compound	system	theory	remark	result
anatase TiO2 with 4 In for Ti and 4 Sb for Ti in 8 formula units	lowest arrangement found, stress-free, space group I-4m2, the ideal anatase cell's axes a ≤ b	r2SCAN+rVV10	this method missed its lab check	frequency of the soft mode polarized along a 250 1/cm; b-axis soft-mode frequency 250 1/cm; soft-mode frequency (E ∥ c) 232 1/cm; Δε_soft/ε_ion along a 0.60; relative weight of the soft mode in the phonon part of the permittivity (E ∥ b) 0.60; proportion of the ionic dielectric response along c arising from the soft phonon 0.46
one Al atom on free-standing monolayer h-BN with a divacancy	where it lands, in a periodic sheet of 70 atoms	HSE06+rVV10 on r2SCAN+rVV10 geometries	-	highest occupied eigenvalue aligned to the electrostatic vacuum potential on the atom's side -4.76 eV; energy of the lowest unoccupied state referenced to the atom-side vacuum level -2.56 eV
OSG network (SiCOH) of composition Si32C16O48H32 whose bridging units are 25% CH2	one Ne atom, guest at the saddle point, in the migration bottleneck of one glass model, centred 1.85 Å from the nearest atom before gas insertion, tightest contact Ne to H 2.07 Å	r2SCAN+rVV10	the glass is a bond-switching model	Bader charge on Ne -0.02 e; max. atomic displ. (host atoms) 0.33 Å; glass-network distortion energy ΔE_dist 0.04 eV
gaseous RuOI	name: iodooxoruthenium	ωB97M-V//ωB97X-D3(BJ)	a ground state's spin is unsure; spin-contaminated; lacks the spin-orbit correction	ΔE_relax (cation, neutral geometry → cation geometry) -0.33 eV
hydroxylated α-Al2O3(0001), with 15.3 bridging OH per nm²	surface O atom (bonded to H and 2 Al, and to Sn of the adsorbate; donating 2 H bonds to O; 0.1 Å above the adsorbate-free surface's top heavy atom) beside intact adsorbed Sn(OMe)4, coverage 0.73 per nm²	r2SCAN+rVV10	-	d(O–H) 0.99 Å; minimum O–Al bond length 1.93 Å; longest O–Al bond 2.23 Å; interatomic distance of the O-Sn bond (substrate to adsorbate) 2.08 Å; shortest H···O distance as hydrogen-bond donor 1.93 Å
P42/nmc polymorph of ZrO2 with an overall cation-site Y occupancy of 6.25%, a compensating O-site vacancy fraction of 1.56% and the dopants ordered to fill contiguous cation planes one at a time, perpendicular to the polar polymorph's c axis	unstrained Zr30Y2O63 supercell	r2SCAN meta-GGA	the same calculation in r2SCAN+rVV10 missed its lab check	⟨ε^S⟩, static relative permittivity 46.5; lowest principal static dielectric constant at constant strain 20.4; intermediate principal static κ at fixed strain 57.9; ε_max^S (static, largest principal value) 61.2
the reaction BN(C(CH3)(NCH3))(CH3)* → Me-amd* + B* on Ru(10-15)	Me-amd: N,N'-dimethylacetamidinate	harmonic transition-state theory on r2SCAN+rVV10//rev-vdW-DF2	the same calculation in rev-vdW-DF2 missed its lab check on barriers	log10(kf/s⁻¹) at 200 °C 4.0; log10(kf/s⁻¹) at 300 °C 5.6; log10(kf/s⁻¹) at 400 °C 6.6; log10 of the reverse rate constant in s⁻¹ at 300 °C, per site at unit coverages 4.1
pristine cobalt (0001) substrate	surface Co atom (bonded to 9 Co, and to Cl of the adsorbate; 0.1 Å above the adsorbate-free surface's top heavy atom; one of 3 alike) beside reacted SiHCl3 (split into Cl2Si (on Co), H (on Co) and Cl (on Co)), adsorbate coverage of 1.19 per nm²	RPBE ΔSCF on r2SCAN+rVV10 geometries	its lab check passed, but had no case like this; other products may be lower; about the mean of a spin-split line	ΔBE(Co 2p3/2) vs. the substrate peak -0.21 eV